Simulation summary

GaN (gallium nitride), complex formed by a lithium-on-gallium substitution and a magnesium-on-gallium substitution (LiGa–MgGa), charge state -1, S = 1, approximately Cs symmetry by DD-PBE0 on HSE06 geometries => total spin population on the Ga atoms -0.03 electrons, total spin population on the Li atoms 0.06 electrons, total spin population on the Mg atoms 0.01 electrons, total spin population on the N atoms 1.96 electrons